First-principles data

r²SCAN gives interstitial Ni diffusion in cubic yttrium oxide (path: the lowest for long-range travel, charge +2) (remark: the supercell may bias an open shell's anisotropy; not checked against measurements) a minimum eigenvalue of ΔP<sub>ij</sub> = P<sub>ij</sub>(saddle) − ⟨P<sub>ij</sub>(ground state)⟩, averaged over orientations, P being the elastic dipole tensor (positive for expansion) of -3.2 eV, a ΔP<sub>2</sub> (ΔP<sub>1</sub> ≤ ΔP<sub>2</sub> ≤ ΔP<sub>3</sub>), principal values of the saddle-point elastic dipole minus the orientation-averaged ground-state dipole, positive = expansive of 5.7 eV and a max. principal value of the migration dipole tensor, transition state minus orientational average of the ground state (> 0 for expansion) of 8.1 eV.
r²SCAN gives interstitial Be diffusion in bixbyite scandium oxide (path: the lowest for long-range travel, charge +2) (remark: not checked against measurements) a minimum eigenvalue of ΔP<sub>ij</sub> = P<sub>ij</sub>(saddle) − ⟨P<sub>ij</sub>(ground state)⟩, averaged over orientations, P being the elastic dipole tensor (positive for expansion) of -12.6 eV, a ΔP<sub>2</sub> (ΔP<sub>1</sub> ≤ ΔP<sub>2</sub> ≤ ΔP<sub>3</sub>), principal values of the saddle-point elastic dipole minus the orientation-averaged ground-state dipole, positive = expansive of -3.8 eV and a max. principal value of the migration dipole tensor, transition state minus orientational average of the ground state (> 0 for expansion) of -1.6 eV.
r²SCAN predicts that migration of the F<sub>O</sub>–V<sub>O</sub> pair in rhombohedral perovskite lanthanum aluminate (path: the lowest for long-range travel, charge +1) (remark: rough, as the host's stress is far from linear; a rival form or path lies close; the pair may not be bound; an unconfirmed saddle; not checked against measurements) has a minimum eigenvalue of ΔP<sub>ij</sub> = P<sub>ij</sub>(saddle) − ⟨P<sub>ij</sub>(ground state)⟩, averaged over orientations, P being the elastic dipole tensor (positive for expansion) of 1.0 eV, a ΔP<sub>2</sub> (ΔP<sub>1</sub> ≤ ΔP<sub>2</sub> ≤ ΔP<sub>3</sub>), principal values of the saddle-point elastic dipole minus the orientation-averaged ground-state dipole, positive = expansive of 8.8 eV and a max. principal value of the migration dipole tensor, transition state minus orientational average of the ground state (> 0 for expansion) of 16.1 eV.
HSE predicts that interstitial Ni diffusion in theta-alumina (path: the lowest for long-range travel along one line, charge +2) (remark: a rival form or path lies close; the supercell may bias an open shell's anisotropy; not checked against measurements) has a minimum eigenvalue of ΔP<sub>ij</sub> = P<sub>ij</sub>(saddle) − ⟨P<sub>ij</sub>(ground state)⟩, averaged over orientations, P being the elastic dipole tensor (positive for expansion) of -11.2 eV, a ΔP<sub>2</sub> (ΔP<sub>1</sub> ≤ ΔP<sub>2</sub> ≤ ΔP<sub>3</sub>), principal values of the saddle-point elastic dipole minus the orientation-averaged ground-state dipole, positive = expansive of 3.6 eV and a max. principal value of the migration dipole tensor, transition state minus orientational average of the ground state (> 0 for expansion) of 9.6 eV.
HSE predicts that Cl migration by the interstitial mechanism in zinc-blende GaP (F-43m) (path: the lowest for long-range travel, charge -1) (remark: a rival form or path lies close; not checked against measurements) has a minimum eigenvalue of ΔP<sub>ij</sub> = P<sub>ij</sub>(saddle) − ⟨P<sub>ij</sub>(ground state)⟩, averaged over orientations, P being the elastic dipole tensor (positive for expansion) of -5.7 eV, a ΔP<sub>2</sub> (ΔP<sub>1</sub> ≤ ΔP<sub>2</sub> ≤ ΔP<sub>3</sub>), principal values of the saddle-point elastic dipole minus the orientation-averaged ground-state dipole, positive = expansive of -2.8 eV and a max. principal value of the migration dipole tensor, transition state minus orientational average of the ground state (> 0 for expansion) of 11.0 eV.
GGA-PBEsol gives interstitial F diffusion in rock-salt tantalum carbide (Fm-3m) (path: the lowest for long-range travel) (remark: not checked against measurements) a minimum eigenvalue of ΔP<sub>ij</sub> = P<sub>ij</sub>(saddle) − ⟨P<sub>ij</sub>(ground state)⟩, averaged over orientations, P being the elastic dipole tensor (positive for expansion) of 1.5 eV, a ΔP<sub>2</sub> (ΔP<sub>1</sub> ≤ ΔP<sub>2</sub> ≤ ΔP<sub>3</sub>), principal values of the saddle-point elastic dipole minus the orientation-averaged ground-state dipole, positive = expansive of 3.0 eV and a max. principal value of the migration dipole tensor, transition state minus orientational average of the ground state (> 0 for expansion) of 3.0 eV.
r²SCAN predicts that Nb migration by the vacancy mechanism in Ta (Im-3m) (path: the lowest for long-range travel, on Ta's site, paired with a vacancy of Ta) (remark: a rival form or path lies close; the same calculation in PBEsol missed its lab check) has a minimum eigenvalue of ΔP<sub>ij</sub> = P<sub>ij</sub>(saddle) − ⟨P<sub>ij</sub>(ground state)⟩, averaged over orientations, P being the elastic dipole tensor (positive for expansion) of -3.0 eV, a ΔP<sub>2</sub> (ΔP<sub>1</sub> ≤ ΔP<sub>2</sub> ≤ ΔP<sub>3</sub>), principal values of the saddle-point elastic dipole minus the orientation-averaged ground-state dipole, positive = expansive of 1.9 eV and a max. principal value of the migration dipole tensor, transition state minus orientational average of the ground state (> 0 for expansion) of 2.8 eV.
GGA-PBEsol predicts that interstitial Ca diffusion in rutile germanium dioxide (P4<sub>2</sub>/mnm) (path: the lowest for long-range travel along one line, charge +2) (remark: a rival form or path lies close; not checked against measurements) has a minimum eigenvalue of ΔP<sub>ij</sub> = P<sub>ij</sub>(saddle) − ⟨P<sub>ij</sub>(ground state)⟩, averaged over orientations, P being the elastic dipole tensor (positive for expansion) of -18.3 eV, a ΔP<sub>2</sub> (ΔP<sub>1</sub> ≤ ΔP<sub>2</sub> ≤ ΔP<sub>3</sub>), principal values of the saddle-point elastic dipole minus the orientation-averaged ground-state dipole, positive = expansive of 0.7 eV and a max. principal value of the migration dipole tensor, transition state minus orientational average of the ground state (> 0 for expansion) of 11.2 eV.
HSE gives Br migration by the interstitial mechanism in BN (F-43m) (path: the lowest for long-range travel, charge -1) (remark: a rival form or path lies close; not checked against measurements) a minimum eigenvalue of ΔP<sub>ij</sub> = P<sub>ij</sub>(saddle) − ⟨P<sub>ij</sub>(ground state)⟩, averaged over orientations, P being the elastic dipole tensor (positive for expansion) of -16.7 eV, a ΔP<sub>2</sub> (ΔP<sub>1</sub> ≤ ΔP<sub>2</sub> ≤ ΔP<sub>3</sub>), principal values of the saddle-point elastic dipole minus the orientation-averaged ground-state dipole, positive = expansive of -9.5 eV and a max. principal value of the migration dipole tensor, transition state minus orientational average of the ground state (> 0 for expansion) of 8.4 eV.
r²SCAN gives Sn migration by the vacancy mechanism in zinc-blende AlAs (F-43m) (path: the lowest for long-range travel, on Al's site, paired with a vacancy of Al, charge -2) (remark: a rival form or path lies close; not checked against measurements) a minimum eigenvalue of ΔP<sub>ij</sub> = P<sub>ij</sub>(saddle) − ⟨P<sub>ij</sub>(ground state)⟩, averaged over orientations, P being the elastic dipole tensor (positive for expansion) of -5.4 eV, a ΔP<sub>2</sub> (ΔP<sub>1</sub> ≤ ΔP<sub>2</sub> ≤ ΔP<sub>3</sub>), principal values of the saddle-point elastic dipole minus the orientation-averaged ground-state dipole, positive = expansive of -1.4 eV and a max. principal value of the migration dipole tensor, transition state minus orientational average of the ground state (> 0 for expansion) of 4.2 eV.
HSE predicts that interstitial Fe diffusion in hafnon (hafnium silicate) (path: the lowest for long-range travel along one line, charge 0) (remark: the supercell may bias an open shell's anisotropy; not checked against measurements) has a minimum eigenvalue of ΔP<sub>ij</sub> = P<sub>ij</sub>(saddle) − ⟨P<sub>ij</sub>(ground state)⟩, averaged over orientations, P being the elastic dipole tensor (positive for expansion) of 0.5 eV, a ΔP<sub>2</sub> (ΔP<sub>1</sub> ≤ ΔP<sub>2</sub> ≤ ΔP<sub>3</sub>), principal values of the saddle-point elastic dipole minus the orientation-averaged ground-state dipole, positive = expansive of 1.5 eV and a max. principal value of the migration dipole tensor, transition state minus orientational average of the ground state (> 0 for expansion) of 3.9 eV.
RPBE predicts that migration of the Ni<sub>W</sub>–V<sub>W</sub> pair in tungsten (Im-3m) (path: the lowest for long-range travel) (remark: the same calculation in PBEsol missed its lab check) has a minimum eigenvalue of ΔP<sub>ij</sub> = P<sub>ij</sub>(saddle) − ⟨P<sub>ij</sub>(ground state)⟩, averaged over orientations, P being the elastic dipole tensor (positive for expansion) of -4.1 eV, a ΔP<sub>2</sub> (ΔP<sub>1</sub> ≤ ΔP<sub>2</sub> ≤ ΔP<sub>3</sub>), principal values of the saddle-point elastic dipole minus the orientation-averaged ground-state dipole, positive = expansive of 2.3 eV and a max. principal value of the migration dipole tensor, transition state minus orientational average of the ground state (> 0 for expansion) of 2.6 eV.
r²SCAN predicts that migration of the Mo<sub>Au</sub>–V<sub>Au</sub> pair in fcc gold (path: the lowest for long-range travel) (remark: the same calculation in PBEsol missed its lab check) has a minimum eigenvalue of ΔP<sub>ij</sub> = P<sub>ij</sub>(saddle) − ⟨P<sub>ij</sub>(ground state)⟩, averaged over orientations, P being the elastic dipole tensor (positive for expansion) of 1.0 eV, a ΔP<sub>2</sub> (ΔP<sub>1</sub> ≤ ΔP<sub>2</sub> ≤ ΔP<sub>3</sub>), principal values of the saddle-point elastic dipole minus the orientation-averaged ground-state dipole, positive = expansive of 2.6 eV and a max. principal value of the migration dipole tensor, transition state minus orientational average of the ground state (> 0 for expansion) of 8.0 eV.
GGA-PBEsol predicts that interstitial Ru diffusion in anatase titanium dioxide (I4<sub>1</sub>/amd) (path: the lowest for long-range travel, charge +2) (remark: not checked against measurements) has a minimum eigenvalue of ΔP<sub>ij</sub> = P<sub>ij</sub>(saddle) − ⟨P<sub>ij</sub>(ground state)⟩, averaged over orientations, P being the elastic dipole tensor (positive for expansion) of -5.0 eV, a ΔP<sub>2</sub> (ΔP<sub>1</sub> ≤ ΔP<sub>2</sub> ≤ ΔP<sub>3</sub>), principal values of the saddle-point elastic dipole minus the orientation-averaged ground-state dipole, positive = expansive of -0.1 eV and a max. principal value of the migration dipole tensor, transition state minus orientational average of the ground state (> 0 for expansion) of 8.0 eV.
RPBE predicts that migration of the C<sub>N</sub>–V<sub>N</sub> pair in θ-tantalum nitride (path: the lowest for long-range travel within one plane) (remark: a rival form or path lies close; a doubtful electronic state; not checked against measurements) has a minimum eigenvalue of ΔP<sub>ij</sub> = P<sub>ij</sub>(saddle) − ⟨P<sub>ij</sub>(ground state)⟩, averaged over orientations, P being the elastic dipole tensor (positive for expansion) of -5.2 eV, a ΔP<sub>2</sub> (ΔP<sub>1</sub> ≤ ΔP<sub>2</sub> ≤ ΔP<sub>3</sub>), principal values of the saddle-point elastic dipole minus the orientation-averaged ground-state dipole, positive = expansive of 3.8 eV and a max. principal value of the migration dipole tensor, transition state minus orientational average of the ground state (> 0 for expansion) of 14.7 eV.
HSE predicts that interstitial Ta diffusion in cubic boron arsenide (path: the lowest for long-range travel, charge 0) (remark: a rival form or path lies close; not checked against measurements) has a minimum eigenvalue of ΔP<sub>ij</sub> = P<sub>ij</sub>(saddle) − ⟨P<sub>ij</sub>(ground state)⟩, averaged over orientations, P being the elastic dipole tensor (positive for expansion) of -9.4 eV, a ΔP<sub>2</sub> (ΔP<sub>1</sub> ≤ ΔP<sub>2</sub> ≤ ΔP<sub>3</sub>), principal values of the saddle-point elastic dipole minus the orientation-averaged ground-state dipole, positive = expansive of -1.8 eV and a max. principal value of the migration dipole tensor, transition state minus orientational average of the ground state (> 0 for expansion) of 32.3 eV.
r²SCAN predicts that interstitial Sb diffusion in monoclinic zirconia (path: the lowest for long-range travel within one plane, charge -1) (remark: a rival form or path lies close; not checked against measurements) has a minimum eigenvalue of ΔP<sub>ij</sub> = P<sub>ij</sub>(saddle) − ⟨P<sub>ij</sub>(ground state)⟩, averaged over orientations, P being the elastic dipole tensor (positive for expansion) of -4.1 eV, a ΔP<sub>2</sub> (ΔP<sub>1</sub> ≤ ΔP<sub>2</sub> ≤ ΔP<sub>3</sub>), principal values of the saddle-point elastic dipole minus the orientation-averaged ground-state dipole, positive = expansive of 12.2 eV and a max. principal value of the migration dipole tensor, transition state minus orientational average of the ground state (> 0 for expansion) of 18.0 eV.
r²SCAN predicts that interstitial Pt diffusion in B1 magnesium oxide (path: the lowest for long-range travel, charge 0) (remark: not checked against measurements) has a minimum eigenvalue of ΔP<sub>ij</sub> = P<sub>ij</sub>(saddle) − ⟨P<sub>ij</sub>(ground state)⟩, averaged over orientations, P being the elastic dipole tensor (positive for expansion) of -5.0 eV, a ΔP<sub>2</sub> (ΔP<sub>1</sub> ≤ ΔP<sub>2</sub> ≤ ΔP<sub>3</sub>), principal values of the saddle-point elastic dipole minus the orientation-averaged ground-state dipole, positive = expansive of 0.4 eV and a max. principal value of the migration dipole tensor, transition state minus orientational average of the ground state (> 0 for expansion) of 5.9 eV.
HSE predicts that interstitial Br diffusion in fluorite calcium fluoride (path: the lowest for long-range travel, charge +1) (remark: not checked against measurements) has a minimum eigenvalue of ΔP<sub>ij</sub> = P<sub>ij</sub>(saddle) − ⟨P<sub>ij</sub>(ground state)⟩, averaged over orientations, P being the elastic dipole tensor (positive for expansion) of -4.8 eV, a ΔP<sub>2</sub> (ΔP<sub>1</sub> ≤ ΔP<sub>2</sub> ≤ ΔP<sub>3</sub>), principal values of the saddle-point elastic dipole minus the orientation-averaged ground-state dipole, positive = expansive of -0.2 eV and a max. principal value of the migration dipole tensor, transition state minus orientational average of the ground state (> 0 for expansion) of 0.8 eV.
HSE predicts that Mo migration by the interstitial mechanism in C (Fd-3m) (path: the lowest for long-range travel, charge 0) (remark: the same calculation in r2SCAN missed its lab check) has a minimum eigenvalue of ΔP<sub>ij</sub> = P<sub>ij</sub>(saddle) − ⟨P<sub>ij</sub>(ground state)⟩, averaged over orientations, P being the elastic dipole tensor (positive for expansion) of -24.8 eV, a ΔP<sub>2</sub> (ΔP<sub>1</sub> ≤ ΔP<sub>2</sub> ≤ ΔP<sub>3</sub>), principal values of the saddle-point elastic dipole minus the orientation-averaged ground-state dipole, positive = expansive of 7.9 eV and a max. principal value of the migration dipole tensor, transition state minus orientational average of the ground state (> 0 for expansion) of 29.2 eV.
r²SCAN predicts that migration of the S<sub>O</sub>–V<sub>O</sub> pair in wurtzite beryllium oxide (path: the lowest for long-range travel within one plane, charge +2) (remark: a rival form or path lies close; not checked against measurements) has a minimum eigenvalue of ΔP<sub>ij</sub> = P<sub>ij</sub>(saddle) − ⟨P<sub>ij</sub>(ground state)⟩, averaged over orientations, P being the elastic dipole tensor (positive for expansion) of -8.6 eV, a ΔP<sub>2</sub> (ΔP<sub>1</sub> ≤ ΔP<sub>2</sub> ≤ ΔP<sub>3</sub>), principal values of the saddle-point elastic dipole minus the orientation-averaged ground-state dipole, positive = expansive of 1.8 eV and a max. principal value of the migration dipole tensor, transition state minus orientational average of the ground state (> 0 for expansion) of 11.4 eV.
r²SCAN gives Ni migration by the vacancy mechanism in rock-salt TiN (Fm-3m) (path: the lowest for long-range travel, on Ti's site, paired with a vacancy of Ti) (remark: not checked against measurements) a minimum eigenvalue of ΔP<sub>ij</sub> = P<sub>ij</sub>(saddle) − ⟨P<sub>ij</sub>(ground state)⟩, averaged over orientations, P being the elastic dipole tensor (positive for expansion) of -0.5 eV, a ΔP<sub>2</sub> (ΔP<sub>1</sub> ≤ ΔP<sub>2</sub> ≤ ΔP<sub>3</sub>), principal values of the saddle-point elastic dipole minus the orientation-averaged ground-state dipole, positive = expansive of 8.3 eV and a max. principal value of the migration dipole tensor, transition state minus orientational average of the ground state (> 0 for expansion) of 18.9 eV.
r²SCAN predicts that interstitial W diffusion in zinc-blende Si<sub>0.5</sub>Ge<sub>0.5</sub> (an ordered alloy, path: the lowest for long-range travel, charge 0) (remark: a change of spin could lower the barrier; a doubtful electronic state; not checked against measurements) has a minimum eigenvalue of ΔP<sub>ij</sub> = P<sub>ij</sub>(saddle) − ⟨P<sub>ij</sub>(ground state)⟩, averaged over orientations, P being the elastic dipole tensor (positive for expansion) of 3.8 eV, a ΔP<sub>2</sub> (ΔP<sub>1</sub> ≤ ΔP<sub>2</sub> ≤ ΔP<sub>3</sub>), principal values of the saddle-point elastic dipole minus the orientation-averaged ground-state dipole, positive = expansive of 9.4 eV and a max. principal value of the migration dipole tensor, transition state minus orientational average of the ground state (> 0 for expansion) of 12.1 eV.